Computed values

InI (P63/mmc), carriers: electrons by a calculation of masses (PBEsol's bands fitted to HSE06's, with spin-orbit coupling) => HSE06 minimum direct CB1–CB2 splitting near the CBM 1.38 eV, limited electron m*_DOS (HSE06) 0.54 m₀
Ba2HfSnO6 (P4/mmm), carriers: electrons by a calculation of masses (PBEsol's bands fitted to HSE06's, without spin-orbit coupling) => HSE06 minimum direct CB1–CB2 splitting near the CBM 1.04 eV